Calculations on the conversion of adsorbed CH3CH2C(O)CHCHCCHCH and adsorbed oxygen into adsorbed CH3CH2C(O)CCHCCHCH and adsorbed OH on Mo(110) with rev-vdW-DF2 (remark: this method missed its lab check) yield an activation energy relative to the separately adsorbed reactants of 1.39 eV.
With optB88-vdW//r²SCAN+rVV10, we obtain for an inhibitor layer of pyridine (bound by pyridine + H* → C5H6N*) on a-WO3 with 4.1 OH/nm² (W native oxide model) (cell footprint 1.46 nm²) (remark: r2SCAN+rVV10 missed its lab check on layers' densities and losses; one patch of a glass that a learned potential made; this layer may not form) a differential reaction energy per molecule between coverages of 0 and 0.7 nm⁻² of -1.51 eV.